formula & case & theory & remark & E$_{TS}$ − E(gas-phase reactant) [eV] \\
\hline
surface reaction H$_2$O_ads → OH_ads + H_ads on Ru(0001) with 2.0 × 10¹⁴ cm⁻² of preadsorbed CH$_2$CHCHCH$_2$ & surface cell area 1.02 nm² & optB88-vdW//rev-vdW-DF2 & the same calculation in rev-vdW-DF2 missed its lab check on clean surfaces' barriers; any barrier to entering the layer is left out & 0.17 \\
the reaction Rh(EtCp)(chd)* → Rh(EtCp)* + chd* on Rh(111) precovered with 7.6 O per nm² & 1.57 nm² cell, chd: 1,3-cyclohexadiene & optB88-vdW//rev-vdW-DF2 & the same calculation in rev-vdW-DF2 missed its lab check on clean surfaces' barriers; the layer has a lower arrangement that the search missed; counts from the reactant's rearranged layer; the top may be too high, as its layer is in a higher form than the reactant's; the search may have missed a lower arrangement of the layer; any barrier to entering the layer is left out; DFT didn't follow the whole path & -0.78 \\
reaction Mo(CH2CHCH2)Cp(CO)2* → Mo(CH2CHCH2)(CO)2* + (Cp)* on Mo(321) precovered with 10.8 O per nm² & surface cell area 1.67 nm² & r2SCAN+rVV10//rev-vdW-DF2 & the same calculation in rev-vdW-DF2 missed its lab check on clean surfaces' barriers; the barrier may be far too high, as the path may not begin at the reactant's lowest pose; the layer rearranges into a higher form than its reference, and a lower one may exist; the path may rise further; any barrier to entering the layer is left out; only an estimate, as no saddle converged & -0.13 \\
N2H4* → NH2NH* + H* on Ir(211) already carrying 1.8 × 10¹⁴ CH2CHCH2/cm² & 1.09 nm² of surface per periodic cell & RPBE//rev-vdW-DF2 & any barrier to entering the layer is left out & 0.02 \\